NiTiO$_{3}$(0001) with a Pt(111) overlayer was studied in r2SCAN+rVV10 (remark: this method failed a lab check: work of separation), where its work of separation equals 1.59 J/m². Nd$_{2}$O$_{2}$Te(103) with a TiSi$_{2}$(010) [Fddd] overlayer, lattice match 2 was studied in r2SCAN+rVV10 (remark: this method failed a lab check: work of separation), where its work of separation equals 1.11 J/m². CuInS$_{2}$(101) with a CuAlSe$_{2}$(101) overlayer was studied in r2SCAN+rVV10, where its work of separation equals 1.38 J/m², its shortest distance across equals 2.25 Å and its interface dipole equals -0.191 eV. Within r2SCAN+rVV10, CaTi$_{2}$O$_{4}$(001) with a LaPd$_{3}$(100) overlayer, lattice match 2 is found to have a work of separation of 2.05 J/m², a shortest distance across of 2.71 Å and a contact potential of 2.09 eV. hexagonal CdS(10-10) with an Ir(111) overlayer was studied in r2SCAN+rVV10 (remark: this method failed a lab check: work of separation), where its work of separation equals 1.61 J/m². Within r2SCAN+rVV10, hexagonal GaN(10-10) with a Hf$_{2}$N$_{2}$S(0001) overlayer is found to have a work of separation of 1.66 J/m², a shortest distance across of 2.06 Å and an interface dipole of 0.275 eV. Within r2SCAN+rVV10, InSbS$_{3}$(001) with a TiN(100) overlayer (remark: this method failed a lab check: work of separation) is found to have a work of separation of 0.639 J/m². Fddd SrN6(001) on I-4 ZnGa2Te4(001), fit 2 was studied in r2SCAN+rVV10, where its work of separation equals 0.371 J/m², its shortest distance across equals 2.03 Å and its interface dipole equals -0.361 eV. Mo(110) on SrO(110) (rock salt structure) was studied in r2SCAN+rVV10 (remark: this method failed a lab check: a work of adhesion's change between two substrates), where its work of separation equals 1.78 J/m², its work of adhesion (at most twice the metal's surface energy) equals 1.78 J/m² and its contact angle equals 118 degrees. Within r2SCAN+rVV10, tetragonal MoO$_{2}$(101) with a Sb(0001) overlayer is found to have a work of separation of 0.784 J/m² and a shortest distance across of 2.72 Å. Within r2SCAN+rVV10, hexagonal MoTe$_{2}$(0001) with a MoSi$_{2}$(001) overlayer (remark: this method failed a lab check: work of separation) is found to have a work of separation of 0.811 J/m². Within r2SCAN+rVV10, ZrSiSe(001) with a hexagonal C(0001) overlayer is found to have a work of separation of 0.335 J/m², a shortest distance across of 3.52 Å and a contact potential of -0.597 eV.